DFT results

[LAK on r2SCAN geometries] amorphous indium gallium oxide with an atomic In:Ga ratio of 1:5, H atom (neighbours Ga at 1.53 Å (which has 3 O); nearest O at 2.23 and 2.44 Å) at an O vacancy holding one H (charge +1; as H on metal; the missing O was bonded to 3 Ga; nearest metals Ga at 2.0 Å, Ga at 2.2 Å, Ga at 2.7 Å, Ga at 3.0 Å and Ga at 3.3 Å) (remark: such values missed their lab check, which had only other elements; a learned potential made the glass; includes a lasting rearrangement of the glass): ²H C_Q = 0.081 MHz, quadrupolar asymmetry parameter ηQ = 0.18
[HSE06-D3(BJ)//r2SCAN+rVV10] H-covered AlN(0001), reaction H* → H(g) (desorption of a radical) at a surface Al atom, H on three top atoms in four, 1.00 nm² cell (remark: not checked against measurements): energy cost of desorption = 3.74 eV